## Ca6Se3TeS2 (C2/m)
HSE06 hybrid DFT results
volume: 26 Å³/atom

## In6N5As (P31m)
N12 results
volume: 17 Å³/atom